First-principles data

SCAN gives WNi3Pt (Cm) (remark: doubtful: it includes the strain energy of another functional's geometry) an energy of mixing from WNi4 and WPt4 in the I4/m structure of -70.05 meV/atom.